Calculated properties

compound	symmetry	system	functional	result
W2Mo2GeSi7	Pm	neutral Si vacancy (site 1 of 7), 24-atom cell	DFT-PBEsol	density of states within about 0.4 eV of the Fermi level 0.380 states/eV per atom
In3NP2 (11-20)	P3m1	7.9 Å film	HSE06+D3(BJ)	calculated smallest direct gap 1.458 eV